Formula	Symmetry	Method	Hole self-trapping energy [eV]	Depth of the self-trapped hole's level [eV]	Depth of the level of a hole self-trapped on O [eV]
KCa2Mo2O8(OH)·H2O	Cm, monoclinic	r²SCAN	1.37	2.97	2.97